First-principles data

Y2Pt8P (Cm)
functional: r²SCAN
a-axis length: 5.372 Å
length of lattice vector b: 17.19 Å
c-axis lattice parameter: 4.259 Å

ordered Sn0.375Ge0.625 (Pmm2)
functional: r²SCAN
a-axis length: 4.234 Å
length of lattice vector b: 8.520 Å
c-axis lattice parameter: 6.047 Å

In5GaP4As2 (P3m1)
functional: r²SCAN
a-axis length: 4.161 Å
c-axis lattice parameter: 20.56 Å

Al2CuNi (Cm)
functional: r²SCAN
a-axis length: 4.714 Å
length of lattice vector b: 2.721 Å
c-axis lattice parameter: 8.295 Å